First-principles data

When Sn5S2Se2Te (R3m, No. 160) (biaxial ε∥ = +0.8%, (10-10) plane) is calculated with MACE-MPA-0 (machine-learned potential), the volume is 28.1 A^3/atom.
We ran PET-OMAD-S+D3(BJ) (machine-learned potential) on In5GaSb5As (P3m1) (+0.75% biaxial strain in the (0001) plane) and found that its volume is 31.7 A^3/atom.
We ran PET-OMat-S (machine-learned potential) on KTi2F7 (Cmmm) and found that its volume is 13.6 A^3/atom.
We ran DFT (r2SCAN) on B2CS (I-42d, No. 122) and found that its volume is 8.8 A^3/atom.